* Zn0.25Ni0.75Pt in #123, random alloy: r2SCAN alloy formation energy relative to the end members 9.7 meV per atom, regular-solution coefficient of the mixing energy 0.103 eV per shared site, net spin magnetization 0.48 Bohr magnetons per atom, theoretical density 15.8 g/cm3, volume in excess of the Vegard's law prediction 0.4 %
* zinc beryllium selenide (ZnBeSe2) in #115, (100) surface plane, terminated by BeSe over ZnSe, from the bulk band edges: HSE06 CBM depth below vacuum 2.9 eV
* PrOBr in P4/nmm, Br vacancy: r2SCAN+rVV10 with HSE06 band edges luminescence band width at 300 K for capture of a hole by the defect with charge 0 0.51 eV
* SrHfSi3O9 in #188, point defect H_i: r2SCAN with HSE06 band edges ε(-/+) − E_v 4.24 eV, E_c − ε(-/+) 2.30 eV
* 2H-WS2 in P63/mmc, C on S's site: r2SCAN+rVV10 with HSE06 band edges (remark: further charges may be stable) zero-phonon energy for electron capture at a centre of charge 0 0.92 eV, structural relaxation energy after a defect of charge 0 captures an electron 0.07 eV, E_em (radiative e⁻ capture, initial charge 0) 0.85 eV, spectral width of the emission at T = 300 K (e⁻ capture, initial q = 0) 0.15 eV
* Cu2ZnGeSe2S2 in #42: r2SCAN formation energy from the elements -0.5 eV per atom
* silicon carbide (SiC) in #186, interstitial manganese diffusion, 4H, q = +1: r2SCAN (remark: The lowest form's or the saddle's largest moves, in the smaller cell and then in HSE06, add up to over 0.8 Å, so HSE06's value is less sure; At the highest saddle the closed shell isn't the lowest electronic state; If the spin changes on the way, to 2 unpaired electrons, the barrier in r2SCAN in the smaller cell could be as low as 3.01 eV; If the spin changes on the way, to 4 unpaired electrons, the barrier in r2SCAN could be as low as 2.41 eV; If the spin changes on the way, to 4 unpaired electrons, the barrier in HSE06 could be as low as 2.28 eV) migration barrier in the (0 0 1) plane 3.29 eV, three-dimensional diffusion barrier (upper limit) 4.28 eV
* CuAlTeS in Cc, F on Te's site, in the growth that favours it most: r2SCAN with HSE06 band edges formation energy at the VBM for charge state +1 1.08 eV, formation energy at the VBM for charge state 0 2.74 eV, formation energy at the VBM for charge state -1 4.10 eV